First-principles data

r2SCAN+rVV10 with HSE06 band edges gives P63/mmc PtSb(10-10) on Ibam SiSe2(010) (remark: this method failed a lab check: a barrier's change between two metals on one substrate) an electron barrier height of 0.96 eV and a hole barrier height of 1.70 eV.